{"formula": "SnAg2KF8", "sg": "P2/m", "xc": "hybrid DFT (HSE06)", "theoretical smallest valence-to-conduction band separation at the same k-point [eV]": 1.39, "theoretical band gap in the presence of spin-orbit coupling [eV]": 1.37}
{"formula": "C2H6MnO6P2", "sg": "P-1", "xc": "hybrid DFT (HSE06)", "theoretical smallest valence-to-conduction band separation at the same k-point [eV]": 5.86}
{"formula": "Rb2CrNpS4", "sg": "P2/m", "xc": "hybrid DFT (HSE06)", "theoretical smallest valence-to-conduction band separation at the same k-point [eV]": 0.68}
{"formula": "YPS", "sg": "Pnma", "xc": "hybrid DFT (HSE06)", "theoretical smallest valence-to-conduction band separation at the same k-point [eV]": 0.85, "theoretical band gap in the presence of spin-orbit coupling [eV]": 0.32, "theoretical spin-orbit-corrected direct band-gap energy [eV]": 0.85}
{"formula": "TaRuSrO6", "sg": "P312", "xc": "DFT (r2SCAN)", "theoretical smallest valence-to-conduction band separation at the same k-point [eV]": 1.59, "theoretical band gap in the presence of spin-orbit coupling [eV]": 1.53}
{"formula": "C4H16Cl4CuN6", "sg": "C2/c", "xc": "hybrid DFT (HSE06)", "theoretical smallest valence-to-conduction band separation at the same k-point [eV]": 2.98}
{"formula": "Ca8As5I", "sg": "I-4", "xc": "hybrid DFT (HSE06)", "theoretical smallest valence-to-conduction band separation at the same k-point [eV]": 2.38, "theoretical band gap in the presence of spin-orbit coupling [eV]": 2.12, "theoretical spin-orbit-corrected direct band-gap energy [eV]": 2.28}
{"formula": "C13H12Cl2FeN3O3", "sg": "P-1", "xc": "r2SCAN+rVV10", "theoretical smallest valence-to-conduction band separation at the same k-point [eV]": 1.57}
{"formula": "Ba2As", "sg": "Cmc2_1", "xc": "hybrid DFT (HSE06)", "theoretical smallest valence-to-conduction band separation at the same k-point [eV]": 0.58}
{"formula": "AcLi2KCl6", "sg": "R3", "xc": "hybrid DFT (HSE06)", "theoretical smallest valence-to-conduction band separation at the same k-point [eV]": 6.18, "theoretical band gap in the presence of spin-orbit coupling [eV]": 6.15, "theoretical spin-orbit-corrected direct band-gap energy [eV]": 6.15}
{"formula": "RbKFe2Br8", "sg": "P-1", "xc": "hybrid DFT (HSE06)", "theoretical smallest valence-to-conduction band separation at the same k-point [eV]": 3.05}
{"formula": "DyHIBr", "sg": "R3m", "xc": "hybrid DFT (HSE06)", "remark": "4f levels left out", "theoretical smallest valence-to-conduction band separation at the same k-point [eV]": 4.29, "theoretical band gap in the presence of spin-orbit coupling [eV]": 3.83, "theoretical spin-orbit-corrected direct band-gap energy [eV]": 4.03}
{"formula": "K2Pt(SH)6", "sg": "P-3", "xc": "hybrid DFT (HSE06)", "theoretical smallest valence-to-conduction band separation at the same k-point [eV]": 3.14, "theoretical band gap in the presence of spin-orbit coupling [eV]": 3.08, "theoretical spin-orbit-corrected direct band-gap energy [eV]": 3.15}
{"formula": "ZrCd2F8", "sg": "I-42m", "xc": "hybrid DFT (HSE06)", "theoretical smallest valence-to-conduction band separation at the same k-point [eV]": 7.34, "theoretical band gap in the presence of spin-orbit coupling [eV]": 6.85}
{"formula": "ErMoB4", "sg": "Pbam", "xc": "GW (G0W0@r2SCAN)", "remark": "4f levels left out", "theoretical smallest valence-to-conduction band separation at the same k-point [eV]": 0.54, "quasiparticle weight at the valence band maximum": 0.75, "renormalisation factor Z at the conduction-band minimum": 0.77}
{"formula": "PbAl2Sb2O7", "sg": "R32", "xc": "hybrid DFT (HSE06)", "theoretical smallest valence-to-conduction band separation at the same k-point [eV]": 4.62, "theoretical band gap in the presence of spin-orbit coupling [eV]": 3.70, "theoretical spin-orbit-corrected direct band-gap energy [eV]": 4.20}
{"formula": "Cs3Ca2SnCl9", "sg": "P-3m1", "xc": "hybrid DFT (HSE06)", "theoretical smallest valence-to-conduction band separation at the same k-point [eV]": 4.85, "theoretical band gap in the presence of spin-orbit coupling [eV]": 4.52, "theoretical spin-orbit-corrected direct band-gap energy [eV]": 4.70}
{"formula": "UGa2Br6", "sg": "P2_1/c", "xc": "hybrid DFT (HSE06)", "theoretical smallest valence-to-conduction band separation at the same k-point [eV]": 2.65}
{"formula": "PdO2 (palladium(IV) oxide)", "sg": "P6_3mc", "xc": "hybrid DFT (HSE06)", "theoretical smallest valence-to-conduction band separation at the same k-point [eV]": 2.95, "theoretical band gap in the presence of spin-orbit coupling [eV]": 2.59}
{"formula": "BaO2", "sg": "C2/c", "xc": "hybrid DFT (HSE06)", "theoretical smallest valence-to-conduction band separation at the same k-point [eV]": 5.12, "theoretical band gap in the presence of spin-orbit coupling [eV]": 4.99}
{"formula": "Pr2C3O9", "sg": "I2_13", "xc": "DFT (r2SCAN)", "remark": "4f levels left out", "theoretical smallest valence-to-conduction band separation at the same k-point [eV]": 6.18}
{"formula": "Np2Ba3N6", "sg": "I4/mmm", "xc": "hybrid DFT (HSE06)", "theoretical smallest valence-to-conduction band separation at the same k-point [eV]": 1.11}
{"formula": "NaFe2O3", "sg": "P21/m", "xc": "hybrid DFT (HSE06)", "theoretical smallest valence-to-conduction band separation at the same k-point [eV]": 2.44}
{"formula": "Ba3As14", "sg": "P2_1/c", "xc": "hybrid DFT (HSE06)", "theoretical smallest valence-to-conduction band separation at the same k-point [eV]": 1.81, "theoretical band gap in the presence of spin-orbit coupling [eV]": 1.76}
{"formula": "NpPaRb2O6", "sg": "P4/mmm", "xc": "hybrid DFT (HSE06)", "theoretical smallest valence-to-conduction band separation at the same k-point [eV]": 3.03}
{"formula": "Fe2HCl6", "sg": "P-1", "xc": "r2SCAN+U+rVV10", "theoretical smallest valence-to-conduction band separation at the same k-point [eV]": 1.99}
{"formula": "Ba2CuZnCr2F14", "sg": "C2/c", "xc": "r2SCAN+U", "theoretical smallest valence-to-conduction band separation at the same k-point [eV]": 2.33}
{"formula": "NaLiWF6", "sg": "C2/c", "xc": "hybrid DFT (HSE06)", "theoretical smallest valence-to-conduction band separation at the same k-point [eV]": 2.17}
{"formula": "BiZnO3", "sg": "P-1", "xc": "hybrid DFT (HSE06)", "theoretical smallest valence-to-conduction band separation at the same k-point [eV]": 2.31, "theoretical band gap in the presence of spin-orbit coupling [eV]": 2.16, "theoretical spin-orbit-corrected direct band-gap energy [eV]": 2.30}
{"formula": "Rb2MnU2S6", "sg": "C2/m", "xc": "hybrid DFT (HSE06)", "theoretical smallest valence-to-conduction band separation at the same k-point [eV]": 2.11}
{"formula": "Ba5InSe6", "sg": "C2/m", "xc": "hybrid DFT (HSE06)", "theoretical smallest valence-to-conduction band separation at the same k-point [eV]": 0.64}
{"formula": "MgCs2Se2", "sg": "Ibam", "xc": "hybrid DFT (HSE06)", "theoretical smallest valence-to-conduction band separation at the same k-point [eV]": 3.62, "theoretical band gap in the presence of spin-orbit coupling [eV]": 3.32}